Simulation summary

At the r²SCAN+rVV10 level, TaNbCo3Al3 [P4mm] shows a density of states within about 0.4 eV of the Fermi level of 0.610 states/eV per atom, a spin polarisation near the Fermi level of -8.78 % and a largest spin moment on one atom of 1.397 μB.